Simulation summary

the reaction CH2CHCCH* → CH2CHCC* + H* on Mo(321) | optB88-vdW//rev-vdW-DF2 (remark: not checked against measurements) | reaction energy (each species adsorbed separately) -0.12 eV
Si(100)-(2×1), with one H on each dimer atom, reaction Ru(C6H6)(chd) → RuC12H14(H)* (in which its Ru-C bond parts, with what it took from the surface in brackets; Ru(C6H6)(chd) = (benzene)(1,3-cyclohexadiene)ruthenium), 1.18 nm² cell | optB88-vdW//r²SCAN+rVV10 (remark: not checked against measurements) | reaction energy (from the separated reactants to the adsorbed products) -0.68 eV
Si0.5Ge0.5(100)-(2×1), with one F on each dimer atom, etch step F(g) → F (on the site's own Si), with the surface's Ge-Si (the named bond) parted (the first reaction of F• near the Si-Ge dimer bond of (*Ge)2(*GeF)SiF), at a site where one Si atom starts bonded to F at 1.59, Ge at 2.38, Ge at 2.39, Ge at 2.46 Å, 1.22 nm² cell | RPBE//r²SCAN+rVV10 (remark: not checked against measurements; one random arrangement of the alloy) | reaction energy (from the separated reactants to the product) -3.91 eV
non-crystalline SiO2 with 4.1 surface OH groups per square nanometer, reaction OH* + EtSH → SEt* + H2O (EtSH = ethanethiol), in-plane cell area 1.45 nm² | ωB97M-V//r²SCAN+rVV10 (remark: not checked against measurements; one patch of a glass that a learned potential made; the slab has a lower form) | reaction energy (from the separated reactants to the adsorbed products) 0.29 eV | reaction energy (from the separated reactants to the separated products) 0.46 eV | desorption energy of the gaseous product 0.17 eV
Hf2Si2O5N2 glass, reaction Hf-N + HF → Hf-F + H-N of one molecule with one Hf-N bond, at one 2.33 Å bond picked for a low transition state, with the attacked Hf bonded to 3 N and 2 O, and the leaving N to 2 Si and 2 Hf at angles of 85°, 87° and 141° to the bond | rev-vdW-DF2 on r²SCAN+rVV10 geometries (remark: the same calculation in r2SCAN+rVV10 missed its lab check on reaction energies; a learned potential made the glass; other bonds change too; the search is unsure in glasses with a metal; the molecule falls apart with no barrier; the attacked bond doesn't fully break) | reaction energy (from the free gas and the empty glass, negative if favourable) -1.33 eV
SiHF3* → SiF3* + H* on the Si/Ti-terminated C54-TiSi2(131) surface (lattice parameters a < b < c) | RPBE//rev-vdW-DF2 (remark: not checked against measurements) | reaction energy (each species adsorbed separately) -0.21 eV
decomposition of adsorbed SiI2N(C(CH3)(NCH(CH3)2))(CH(CH3)2) to adsorbed SiIN(C(CH3)(NCH(CH3)2))(CH(CH3)2) and an adsorbed iodine atom on the Co/Si-terminated (100) surface of CoSi | RPBE//rev-vdW-DF2 (remark: not checked against measurements) | reaction energy (each species adsorbed separately) -0.78 eV
Rh(111) bearing 1.0 terrace Br per nm², etch step *RhBr2 + *Br → RhBr3(g) (the Rh is an adatom, and takes Br from the terrace), 0.99 nm² slab cell | rev-vdW-DF2//r²SCAN+rVV10 (remark: not checked against measurements; its electronic state is in doubt; r2SCAN+rVV10's magnetism here may be an artefact; the open-shell product is less sure) | reaction energy (to the separated products) 5.64 eV | desorption energy of the gaseous product (from its lowest adsorbed form found) 5.40 eV
clean tungsten (110) surface, reaction [C5H14NSi]* + Si2Cl6 → Cl* + [C5H14NSi]Si(SiCl3)Cl2* at a full inhibitor layer of (dimethylamino)trimethylsilane (bound by SiMe3(NMe2) → SiC5H14N* + ½ H2; 2.0 per nm²), in-plane cell area 1.48 nm² | r²SCAN+rVV10 (remark: not checked against measurements) | reaction energy (from the separated reactants to the adsorbed products) -0.22 eV
the reaction Ru(cyclo[CCHCHCHCH])(Cp)* → Ru(Cp)* + cyclo[CCHCHCHCH]* on Ru(10-15) | r²SCAN+rVV10//rev-vdW-DF2 (remark: this method puts whole depositions too far uphill) | reaction energy (each species adsorbed separately) -1.16 eV
Cu2O(100) with 5.6 bridging OH/nm² (model of native copper oxide), reaction O-[C3H9Si]* + HfCl4 → O-HfCl3* + [C3H9Si]Cl at a full inhibitor layer of (dimethylamino)trimethylsilane (bound by SiMe3(NMe2) + H* → SiC3H9* + C2H7N; 2.8 per nm²), in-plane cell area 1.43 nm² | optB88-vdW//r²SCAN+rVV10 (remark: not checked against measurements; other bonds change too) | reaction energy (from the separated reactants to the adsorbed products) 1.14 eV | reaction energy (from the separated reactants to the separated products) -0.29 eV
CH3N(CH3)CH2CH2NCH3* dissociation to CH3N(CH3)CH2CH2NCH2* + H* on the NiSi(111) surface exposing both Ni and Si | optB88-vdW//rev-vdW-DF2 (remark: not checked against measurements) | reaction energy (each species adsorbed separately) -0.20 eV